- Ag4SiGeSe5S (Cm): vdW-DF3-opt1 (remark: doubtful: it includes the strain energy of another functional's geometry) energy of mixing from Ag4SiGeSe6 and Ag4SiGeS6 in the Cm structure 10.53 meV/atom